| formula | symmetry | case | theory | result |
|---|---|---|---|---|
| SrCaTe₄ | P4/nbm, tetragonal | - | G0W0+BSE | median energy of optical transitions 4.314 eV |
| ZrMnPt₂ | I4̄m2, tetragonal | uud spin arrangement | DFT-r2SCAN | magnetic moment 0.34 μB/atom |